When Al5Cd (Pmma) (on the lattice of Al5Zn) is calculated with WC, the density of states within about 0.4 eV of the Fermi energy is 0.356 states/eV per atom.